First-principles data

Within PBE+D3(BJ), TaMoS4 (No. 187) (biaxial ε∥ = +1.2%, (0001) plane) is found to have a lattice strain Δd/d0 of the (0001) planes of -0.289 %.

Within GGA-PBE, ZrCuPb (P63/mmc) (+2.4% biaxial strain in the (0001) plane) is found to have a lattice strain Δd/d0 of the (0001) planes of -2.103 %.

Within GGA-PBEsol, Ti2TaWN4 (No. 156) (biaxial ε∥ = +3%, (0001) plane) is found to have a lattice strain Δd/d0 of the (0001) planes of -0.948 %.

Within GGA-PBEsol, Zn6S3SeTe2 (No. 156) (biaxial ε∥ = -1.6%, (0001) plane) is found to have a lattice strain Δd/d0 of the (0001) planes of 1.005 %.

Within GGA-PBEsol, Ga3N2P (P3m1) (-3% biaxial strain in the (0001) plane) is found to have a lattice strain Δd/d0 of the (0001) planes of 1.700 %.

ZnCdGaAl3O8 (R3m) (-1.5% biaxial strain in the (0001) plane) was studied in GGA-PBEsol, where its lattice strain Δd/d0 of the (0001) planes equals 1.043 %.

hexagonal tungsten mononitride (No. 187) (biaxial ε∥ = -1%, (0001) plane) was studied in DFT-LDA, where its lattice strain Δd/d0 of the (0001) planes equals 0.694 %.

Within rev-vdW-DF2, CrSe2 (P-3m1) (+3% biaxial strain in the (0001) plane) is found to have a lattice strain Δd/d0 of the (0001) planes of -2.393 %.

GeSi3C3Sn (No. 156) (biaxial ε∥ = +2%, (0001) plane) was studied in rev-vdW-DF2, where its lattice strain Δd/d0 of the (0001) planes equals -0.337 %.

GaBP2 (No. 160) (biaxial ε∥ = -3%, (0001) plane) was studied in r2SCAN meta-GGA, where its lattice strain Δd/d0 of the (0001) planes equals 1.005 %.

Co6Cu (No. 166) (biaxial ε∥ = +1%, (0001) plane) was studied in GGA-PBEsol, where its lattice strain Δd/d0 of the (0001) planes equals -0.553 %.

Within GGA-PBE, WTi2V2C5 (No. 160) (biaxial ε∥ = +0.8%, (0001) plane) is found to have a lattice strain Δd/d0 of the (0001) planes of -0.497 %.

CoNi5O6 (No. 164) (biaxial ε∥ = +2.4%, (0001) plane) was studied in GGA-PBEsol, where its lattice strain Δd/d0 of the (0001) planes equals -3.079 %.

Within r2SCAN meta-GGA, Zn2SnGeO6 (No. 146) (biaxial ε∥ = +0.75%, (0001) plane) is found to have a lattice strain Δd/d0 of the (0001) planes of -0.595 %.

Within GGA-PBEsol, TiNb2MoN4 (No. 164) (biaxial ε∥ = -1%, (0001) plane) is found to have a lattice strain Δd/d0 of the (0001) planes of 0.469 %.

AlBN2 (No. 160) (biaxial ε∥ = +2%, (0001) plane) was studied in GGA-PBEsol, where its lattice strain Δd/d0 of the (0001) planes equals -0.594 %.

Within GGA-PBEsol, CsVBr3 (P63/mmc) (-1.5% biaxial strain in the (0001) plane) is found to have a lattice strain Δd/d0 of the (0001) planes of 0.483 %.

Within PBE+D3(BJ), mitrofanovite Pt3Te4 (biaxial ε∥ = +3%, (0001) plane) is found to have a lattice strain Δd/d0 of the (0001) planes of -3.312 %.

CuPt-ordered GaP0.5As0.5 (biaxial ε∥ = +1%, (0001) plane) was studied in GGA-PBEsol, where its lattice strain Δd/d0 of the (0001) planes equals -0.440 %.

Within PBE+D3(BJ), In3GaTe2Se2 (No. 156) (biaxial ε∥ = -0.5%, (0001) plane) is found to have a lattice strain Δd/d0 of the (0001) planes of 0.301 %.

Within rev-vdW-DF2, CuGe2SnO5 (No. 156) (biaxial ε∥ = +1.5%, (0001) plane) is found to have a lattice strain Δd/d0 of the (0001) planes of -2.108 %.

Cu2CdSnO4 (P-3m1) (+1.2% biaxial strain in the (0001) plane) was studied in GGA-PBEsol, where its lattice strain Δd/d0 of the (0001) planes equals -0.904 %.

Within GGA-PBEsol, Ti2PbC MAX phase (biaxial ε∥ = -1.5%, (0001) plane) is found to have a lattice strain Δd/d0 of the (0001) planes of 0.809 %.

Ge5C (No. 189) (biaxial ε∥ = +1%, (0001) plane) was studied in GGA-PBE, where its lattice strain Δd/d0 of the (0001) planes equals -0.156 %.

Within DFT-LDA, Pb2ZrSnO6 (No. 160) (biaxial ε∥ = +1.6%, (0001) plane) is found to have a lattice strain Δd/d0 of the (0001) planes of -1.353 %.

Within GGA-PBE, InGaAl3As5 (R3m) (-0.75% biaxial strain in the (0001) plane) is found to have a lattice strain Δd/d0 of the (0001) planes of 0.369 %.

Within GGA-PBEsol, Co2PdNi3 (P3m1) (-4.5% biaxial strain in the (0001) plane) is found to have a lattice strain Δd/d0 of the (0001) planes of 2.911 %.

Within GGA-PBEsol, GeBiSbTe4 (No. 160) (biaxial ε∥ = -2%, (0001) plane) is found to have a lattice strain Δd/d0 of the (0001) planes of 2.387 %.

Ge5Si (No. 164) (biaxial ε∥ = -3%, (0001) plane) was studied in r2SCAN meta-GGA, where its lattice strain Δd/d0 of the (0001) planes equals 0.836 %.

InGaNAs (P3m1) (+0.8% biaxial strain in the (0001) plane) was studied in GGA-PBEsol, where its lattice strain Δd/d0 of the (0001) planes equals -0.624 %.

Within GGA-PBE, Sn2CSi (No. 160) (biaxial ε∥ = -0.5%, (0001) plane) is found to have a lattice strain Δd/d0 of the (0001) planes of 0.215 %.

Within GGA-PBEsol, Cd5S2SeTe2 (No. 160) (biaxial ε∥ = +1%, (0001) plane) is found to have a lattice strain Δd/d0 of the (0001) planes of -0.838 %.